Computed values

| Compound | Symmetry | Case | Functional | Energy relative to the unstrained cell [meV/atom] | Uniaxial stress, positive in tension [GPa] |
|---|---|---|---|---|---|
| ordered Sc0.25In0.75N | No. 221 | +2.4% uniaxial strain along [111], other dimensions held | PET-MAD-S 1.6 (machine-learned potential) | 7.721 | 8.313 |